Simulation summary

Si(001) with an overlayer of SiO2, Si atom (bonded to 3 O at 1.62 to 1.64 Å and 1 Si at 2.48 Å; 1.2 Å from the defect's centre; 2.9 Å into the amorphous SiO2 from the interface) at an O vacancy (charge 0; 3.9 Å into the amorphous SiO2 from the interface) in a stack
functional: PBEsol ΔSCF on HSE06 geometries
remark: atoms' shifts narrowly missed their lab check; one small model of the interface; the frozen core made Si's shifts 12% too large in test molecules; includes this model's interface dipole
Si 2p XPS chemical shift from the mean binding energy inside the defect-free silicon: 3.10 eV
initial-state component of the Si 2p binding-energy shift, referenced to the average peak position inside the pristine silicon: 1.40 eV
screening contribution to the Si 2p binding-energy shift with respect to the average inside the silicon without the defect: 1.70 eV

diamond cubic Si in Fd-3m, Zn on Si's site next to Zn on Si's site, charge -2, atom: Si with 1 Zn at 2.33 Å and 3 Si at 2.33 to 2.36 Å, 2.3 Å from the defect
functional: PBEsol ΔSCF on r²SCAN geometries
remark: such values missed their lab check; one k-point can split like atoms by about 0.3 eV; the frozen core may make Si's shifts 10 to 20% too large
Si 2p binding energy shift with respect to the pristine bulk: -1.05 eV